r2SCAN+D3(BJ) predicts that BiTaC2 (space group P63mc) has an electron band mass of 0.51 m_e. DFT (LDA) gives ZnCdS₂ (space group Cm) (uniaxially strained by +0.5% along [001]) an electron band mass of 0.15 m_e. PW91 gives an isolated sheet of WCu₂S₂Se₂ (biaxial strain ε∥ = +0.8%) an electron band mass of 1.12 m_e. PBE+D3 predicts that Al₃GaN₄ (space group Cm) ((001)-plane biaxial strain: -1%) has an electron band mass of 0.32 m_e. vdW-DF gives Zr₂Hf₃S₁₀ (space group P-3m1) an electron band mass of 0.70 m_e. DFT (r2SCAN) gives Sc2TaNbO8 (space group P2) (+2.25% shear strain between [010] and [100]) an electron band mass of 2.06 m_e. DFT (PBE) gives MgSnO₃ (magnesium metastannate) (space group R32) an electron band mass of 0.26 m_e. DFT (PBE) predicts that ScGaN2 (space group R-3m) (+1.5% uniaxial strain along [0001]) has an electron band mass of 0.51 m_e. DFT (PBEsol) predicts that Y3CF5 (space group P-62m) has an electron band mass of 0.59 m_e. DFT (PBE) predicts that MoZrLi₂O₆ (space group R3) (+1.5% [11-20]/[0001] shear strain) (remark: doubtful) has an electron band mass of 1.63 m_e. GFN1-xTB (tight binding) predicts that 3R-MoSSe (+2% biaxial (0001) strain at constant perpendicular cell length) (remark: doubtful: it relaxed to a cell whose proportions differ from the given one's by over 8%) has an electron band mass of 0.85 m_e. DFT (PBEsol) predicts that RbMnSb (space group P4/nmm) (+3% biaxial strain in the (001) plane) (remark: doubtful) has an electron band mass of 1.50 m_e. BLYP gives AlScLa₂O₆ (space group I4/m) an electron band mass of 0.75 m_e. DFT (PBEsol) predicts that ScLaK₂Te₄ (space group C2/m) (remark: doubtful) has an electron band mass of 0.60 m_e. DFT (r2SCAN) gives MgLaYO4 (space group I4mm) an electron band mass of 0.54 m_e. DFT (PBE) predicts that GaBiO4 (space group P3121) has an electron band mass of 0.39 m_e.